Simulation summary

Crystal & Symmetry & System & Method & Remark & ⁷³Ge Fermi contact hyperfine interaction [MHz] & Anisotropic ⁷³Ge hyperfine coupling constant b (A∥ = a + 2b) [MHz] \\
\hline
diamond-cubic Ge & Fd-3m & In on Ge's site next to N on Ge's site, at the measured lattice, charge -1, spin 1/2, about C3v symmetry, nucleus: Ge with 4 Ge at 2.45 to 2.48 Å, 4.21 Å from the atom with the most spin, mean of 6 alike & HSE06 hybrid DFT & the cell is far too small for this state; sensitive to the k-mesh; rough, as it's sensitive to the k-mesh; the isotropic part lacks core polarization & -22.4 & -0.62 \\
α-alumina & No. 167 & Ge dopant on an Al site neighboring a Ge dopant on an Al site, charge -1, spin 1/2, about C1 symmetry, nucleus: Ge with 6 O at 2.05 to 2.31 Å, part of the defect, 3.43 Å from the atom with the most spin & DD-PBE0 on HSE06 geometries & this charge is never the stable one; the isotropic part lacks core polarization & -4.07 & -0.06 \\
rutile germanium dioxide & - & N dopant on an O site neighboring a N dopant on an O site, charge -1, spin 1/2, about C1 symmetry, nucleus: Ge with 5 O at 1.89 to 1.90 Å and 1 N at 1.92 Å, 1.92 Å from the atom with the most spin & HSE06 hybrid DFT & the isotropic part lacks core polarization & 15.7 & 0.43 \\